Computed values

## first TS of aqueous H₂O₂-mediated Al-As bond oxidation in the AlAs model cluster AlCl₂(H₂O)-AsH₂, 3 further explicit waters, etchant at 1 mol/L, multistep oxidation; at this point: H transfer
ωB97M-V/SMD//B3LYP-D4 results
Al-As Wiberg bond order (bond to the leaving group): 0.73
intrinsic atomic orbital charge on the central Al: 1.04 e
intrinsic atomic orbital charge on the leaving As: -0.01 e